Q: What does r²SCAN give for RhBiSb (100) (P2₁/c, No. 14)?
A: The work function is 4.5 eV.

Q: What does r2SCAN+rVV10 give for Mo₃₂SeS₆₃ (P3m1, No. 156)?
A: The mass density is 4.94 g/cc, the E_hull (compound itself excluded from the hull) is 0 meV atom⁻¹ and the cohesive energy per atom is 5.04 eV/atom.

Q: What does the study of doping limits (r2SCAN, against HSE06's band edges) give for Cu₂ZnSiTe₄ (I4̄, No. 82)?
A: The Fermi-level limit for hole doping, measured upward from the top of the valence band is -0.09 eV and the EC − EF at the n-type doping limit is 0.82 eV.

Q: What does the study of a defect in HSE06 (with r2SCAN+rVV10's lattice and size correction) give for a Cu vacancy (V_Cu) in I-Cu₂MoS₄?
A: The HSE06 acceptor ionisation energy of the defect, measured from the top of the valence band is 0.33 eV and the deepest defect level from the nearest band edge (HSE06) is 0.33 eV.

Task: estimate the r²SCAN result for Sr₁₁Sb₁₀ (Immm, No. 71).
Answer: bulk modulus B 36 GPa

Task: estimate the r2SCAN+rVV10 result for pyrite-type GeN₂.
Answer: average volume per atom 8 Å3/atom

Task: estimate the r²SCAN result for Y₂Pd₅Zn₅ (Pmmm, No. 47).
Answer: computed VBM–CBM gap 0.0 eV

Task: estimate the r²SCAN result for the (121) surface of Zr2Ti3Ge4 (Pnma).
Answer: γ_surf 1.9 J/m²

Q: What does r²SCAN give for TiNb₄Mo₃ (R3̄m, No. 166) (remark: 62% if the elements aren't told apart)?
A: The area fraction of the dominant facet family in the Wulff shape is 32 %.

Q: What does r²SCAN give for Pd9Si2 (Pnma)?
A: The formation enthalpy is -0.5 eV/atom.

Task: estimate the r²SCAN result for BiMg₂O₄ (P222₁, No. 17).
Answer: net magnetic moment μ 0.0 μB/atom

Q: What does r²SCAN give for the (201) surface of Mo2MnB2 (P4/mbm)?
A: The H adsorption energy (r2SCAN) is -0.87 eV, the N adsorption energy (r2SCAN) is -1.38 eV and the E_ads(H) − E_ads(N) (r2SCAN) is 0.517 eV.